Calculations on MgCd<sub>2</sub>Pr (Fm-3m, #225) with MACE-MPA-0 (machine-learned potential) yield an isotropic shear modulus μ (Hill approximation) of 23.18 GPa, a Hill Young's modulus E<sub>H</sub> of 59.60 GPa, an elastic stiffness coefficient c<sub>11</sub> of 69.31 GPa, an elastic stiffness coefficient c<sub>12</sub> of 34.84 GPa, an elastic stiffness coefficient c<sub>44</sub> of 28.27 GPa and an enthalpy of mixing ΔH<sub>mix</sub> from the Fm-3m end members Mg<sub>3</sub>Pr and Cd<sub>3</sub>Pr of -85.20 meV atom⁻¹. Calculations on a neutral native zirconium interstitial in Ca<sub>2</sub>HfZrS<sub>6</sub> (R3, #146) (30-atom supercell, referenced to the pure elements) with PET-OMat-S (machine-learned potential) yield a formation enthalpy of -1.04 eV. With DFT (PBE), we obtain for iridium at the platinum position in CoPtNiAl<sub>3</sub> (C2/m, #12) (1 of 4 replaced) a density of electronic states g(E) within roughly 0.4 eV on either side of the Fermi level of 0.511 states/eV per atom, a spin polarisation in the vicinity of the Fermi level of -10.08 % and a largest on-site spin moment of 0.669 Bohr magnetons. Calculations on GeSi2N4 (P21/m) with DFT (PBE) yield an atomic volume of 11.4 Å3/atom. Calculations on a neutral vacancy on the oxygen sublattice (4-fold site) in o-hafnium(IV) oxide (Pca2<sub>1</sub>, #29) (24-atom simulation cell, O-rich chemical potentials) with DFT (PBE) (remark: doubtful) yield a formation enthalpy of 6.16 eV. With DFT (PBEsol), we obtain for Mg<sub>6</sub>P<sub>2</sub>SbAs (C2/m, #12) a mean interatomic distance between arsenic and its 6 nearest neighbouring atoms of 2.671 Å and a mean interatomic distance between antimony and its 6 nearest neighbouring atoms of 2.847 Å. Calculations on InAlP<sub>2</sub> (P3m1, #156) with DFT (PBEsol) yield a lattice parameter a of 3.999 Å and a lattice constant c of 6.586 Å. With rSCAN, we obtain for a neutral Na vacancy in NaAlSi (P4/nmm) (24-atom cell, from the pure elements) (remark: doubtful: it includes the strain energy of another functional's geometry) a formation enthalpy of 1.18 eV. Calculations on oxygen at the nitrogen position (next to 3 Hf, 1 Ti and 2 Zr) in Hf<sub>2</sub>ZrTiN<sub>4</sub> (P-1, #2) (1 of 16 replaced) with DFT (PBEsol) yield a density of electronic states g(E) within roughly 0.4 eV on either side of the Fermi level of 0.362 states/eV per atom. Calculations on Br substituting for S in pyrite-type RuS2 (Pa-3) (1 in 16) with r2SCAN meta-GGA yield a lattice parameter a of 5.668 Å, an average distance from the impurity site to the 4 nearest atoms of 2.483 Å and a ΔV<sub>atom</sub>/V<sub>atom</sub> of 2.025 %. With DFT (PBE), we obtain for the (1 1 1) surface of LaIn<sub>3</sub> (Pm-3m, #221) (5.5 Å thick) a density of electronic states g(E) within roughly 0.2 eV on either side of the Fermi level of 0.549 states/eV per atom. With DFT (PBEsol), we obtain for a neutral vacancy on the oxygen sublattice (site 1 of 4) in HfNbTi<sub>2</sub>O<sub>8</sub> (Cmm2, #35) (supercell size: 24 atoms) (remark: doubtful) a density of electronic states g(E) within roughly 0.4 eV on either side of the Fermi level of 0.369 states/eV per atom and a spin polarisation in the vicinity of the Fermi level of 39.16 %. Calculations on Ti<sub>2</sub>N<sub>2</sub>ClBr (Pmm2, #25) with r2SCAN+rVV10 yield a theoretical lowest direct bandgap of 0.899 eV. Calculations on nitrogen at the oxygen position in a sheet of Tl<sub>2</sub>O (dithallium oxide) (6.25% N doping) with r2SCAN meta-GGA yield an ionization energy of 4.80 eV. With PW91, we obtain for a two-dimensional crystal of WS<sub>2</sub> (tungsten(IV) sulfide) (Pmn2<sub>1</sub>, #31) (thickness of 2 layers) a density of electronic states g(E) within roughly 0.2 eV on either side of the Fermi level of 0.258 states/eV per atom. With r2SCAN+D3(BJ), we obtain for a sheet of InGaSe2 (P3m1) (2 layers) a mean nearest-neighbour (NN) spacing of 2.555 Å, a separation of the outermost nuclei along the surface normal of 13.32 Å and an average interlayer spacing of 8.248 Å. Calculations on In<sub>2</sub>GaAs<sub>3</sub> (Imm2, #44) with MACE-MPA-0 (machine-learned potential) yield an atomic volume of 27.7 Å3/atom. With rSCAN, we obtain for a two-dimensional crystal of PtPBr (P3m1, #156) (1L) (remark: doubtful) an electron affinity (EA) of 4.28 eV. With DFT (PBE), we obtain for a film, in (100) orientation, of ZrTiSi<sub>2</sub> (≈8-Å-thick layer with the outermost Ti substituted by Ni, indices in the ordered crystal's lattice basis) a WF of 4.06 eV. Calculations on a neutral sulfur-on-tellurium antisite in PtSTe (P-3m1, #164) (24-atom supercell, referenced to the pure elements) with PBE+D3(BJ) yield a formation enthalpy of -0.12 eV. With PET-OMat-S (machine-learned potential), we obtain for zinc at the aluminum position (next to 4 P) in Al<sub>2</sub>PAs (P-4m2, #115) (1 of 16 replaced) a substitution energy E<sub>sub</sub> of 1.06 eV. With MACE-MPA-0+D3(BJ) (machine-learned potential), we obtain for the (110) surface of thortveitite-type Cd2As2O7 (C2/m) (5.5 Å film) a surface formation energy of 0.65 J m-2. Calculations on oxygen at the nitrogen position (site 5 of 5) in YSc<sub>3</sub>InN<sub>5</sub> (R3m, #160) (1 of 20 replaced) with DFT (PBE) yield a substitution energy E<sub>sub</sub> of -3.04 eV. Calculations on a neutral Se interstitial in Cu2OSe (P-4m2) (32-atom cell, from the pure elements) with DFT (PBE) yield a formation enthalpy of 1.32 eV.